{"compound": "α-PbO₂-structured TiO₂ with 1 Ti replaced by Bi and 1 O replaced by F in a cell of 16 formula units", "system": "energetically preferred among sampled configurations, mechanically free", "method": "DFT-PBEsol", "remark": "the same calculation in r2SCAN+rVV10 missed its lab check; the rutile cell can't hold a distortion that may lower it; these methods wrongly put other TiO2 phases below rutile; the α-PbO2-type cell's phonons weren't tested", "total energy with respect to the rutile phase [meV per formula unit]": -27.4}
{"compound": "α-PbO2-type TiO2 with 1 Gd for Ti and 1 Ta for Ti in 16 formula units", "system": "lowest arrangement found, stress-free", "method": "HSE06 on r2SCAN+rVV10 geometries", "remark": "the same calculation in r2SCAN+rVV10 missed its lab check; the rutile cell can't hold a distortion that may lower it; the α-PbO2-type cell is partly reconstructed; the frozen 4f shell biases this method; these methods wrongly put other TiO2 phases below rutile; the α-PbO2-type cell's phonons weren't tested", "total energy with respect to the rutile phase [meV per formula unit]": -39.2}
{"compound": "anatase TiO₂ supercell of 16 formula units with 1 Sc and 1 Sb substituting for Ti", "system": "energetically preferred among sampled configurations, mechanically free", "method": "DFT-PBEsol", "remark": "the same calculation in r2SCAN+rVV10 missed its lab check; these methods wrongly put other TiO2 phases below rutile", "total energy with respect to the rutile phase [meV per formula unit]": -41.0}
{"compound": "α-PbO₂-type (TiO₂)_16 cell with Y occupying 1 and P occupying 1 of the Ti positions", "system": "energetically preferred among sampled configurations, mechanically free", "method": "r2SCAN+rVV10", "remark": "this method missed its lab check; the rutile cell can't hold a distortion that may lower it; the α-PbO2-type cell is partly reconstructed; these methods wrongly put other TiO2 phases below rutile; the α-PbO2-type cell's phonons weren't tested", "total energy with respect to the rutile phase [meV per formula unit]": -54.2}
{"compound": "brookite TiO2 with 2 Ca for Ti and 2 O vacancies in 8 formula units", "system": "energetically preferred among sampled configurations, mechanically free", "method": "DFT (LDA)", "remark": "the same calculation in r2SCAN+rVV10 missed its lab check; the rutile cell is probably only metastable; the rutile cell is partly reconstructed; the brookite cell is probably only metastable; the brookite cell is partly reconstructed; these methods wrongly put other TiO2 phases below rutile; the brookite cell's phonons weren't tested", "total energy with respect to the rutile phase [meV per formula unit]": -142.3}
{"compound": "α-PbO₂ phase of TiO₂ with 1 V substituting for Ti and 1 N for O per 16-formula-unit cell", "system": "energetically preferred among sampled configurations, mechanically free", "method": "HSE06 on r2SCAN+rVV10 geometries", "remark": "the same calculation in r2SCAN+rVV10 missed its lab check; these methods wrongly put other TiO2 phases below rutile; the α-PbO2-type cell's phonons weren't tested", "total energy with respect to the rutile phase [meV per formula unit]": -1.0}
{"compound": "indium- and fluorine-doped TiO₂ anatase (1 In in place of titanium and 1 F in place of oxygen in 16 formula units)", "system": "energetically preferred among sampled configurations, mechanically free", "method": "r2SCAN+rVV10", "remark": "this method missed its lab check; these methods wrongly put other TiO2 phases below rutile", "total energy with respect to the rutile phase [meV per formula unit]": 22.3}
{"compound": "α-PbO2-type TiO2 with 1 S for O in 16 formula units", "system": "stress-free", "method": "DFT-PBEsol", "remark": "the same calculation in r2SCAN+rVV10 missed its lab check; the rutile cell can't hold a distortion that may lower it; these methods wrongly put other TiO2 phases below rutile; the α-PbO2-type cell's phonons weren't tested", "total energy with respect to the rutile phase [meV per formula unit]": -9.7}